Simulation summary

r2SCAN+rVV10 predicts that the reaction Te (adatom) + Si (top layer) → Te (top layer) + Si (adatom) (incorporation of an adatom) on clean Si(001) 2×1 (cell cross-section 2.36 nm² parallel to the surface) has a mean Te–host bond length (Te as an adatom) of 2.52 Å and a mean length of the bonds between tellurium in the uppermost layer and neighbouring host atoms of 2.64 Å.